Formula  System  Theory  Remark  Harmonic wavenumber [1/cm]
alpha-cristobalite SiO₂ (101) surface carrying 4.9 × 10¹⁴ single silanols/cm²  band of the O-H stretch of hydrogen-bonded OH bonded to Si (one mode per cell) at the reacting site before the step O-HfCl3* + tBuOH → O-HfCl2(OtBu)* + HCl (earlier: HfCl4 binds at O-H and loses Cl as HCl), 1.6 nm² supercell  GGA-PBEsol  such values missed their lab check in r2SCAN+rVV10  3441
(0001) surface of β-Si₃N₄ bearing 6.0 NH₂ and 6.0 NH per square nanometer  band of the N-H stretch of weakly hydrogen-bonded NH bonded to Hf and Si (one mode per cell) at the reacting site after the step N-Hf(NH2)(NEtMe)2* + NH3 → N-Hf(NH2)2(NEtMe)* + HNEtMe (earlier: Hf(NEtMe)4 binds at N-H and loses NEtMe as HNEtMe, then NH3 replaces the grafted group's NEtMe with NH2, releasing HNEtMe), 1.5 nm² supercell  rev-vdW-DF2  such values missed their lab check in r2SCAN+rVV10; the product may have lower forms  3413